DFT results

compound; symmetry; functional; result
SnGeSi3; R3m; PBEsol; "lowest optical-branch frequency at the BZ center (negative for an imaginary mode) 47.51 cm⁻¹; isotropic average of the lattice thermal conductivity tensor at 300 K 28.41 W/m·K; κL (⊥ c, 300 K) 34.51 W/m·K; average κL at 300 K (isotopically pure) 31.79 W/m·K"
AgAlSiS4; I-4; r2SCAN; "lowest optical-branch frequency at the BZ center (negative for an imaginary mode) 64.91 cm⁻¹; ⟨ε∞⟩ 4.947; directionally averaged long-wavelength refractive index 2.224; optical anisotropy Δn (ne − no) -0.015"